Computed values

Formula; Space group; System; Method; Remark; Result
Ba4NiO6; No. 167; neutral v_Ba (6-fold site), 44-atom cell; PBEsol; doubtful: the moment doesn't fit the electron count, so bands are partly filled on this k-mesh; "net spin moment of the cell 1.153 μB; largest spin moment on one atom 0.104 μB"
HfVO4; C2/m; (100) surface, 18.1 Å film; r2SCAN; -; magnetic moment 0.17 μB per atom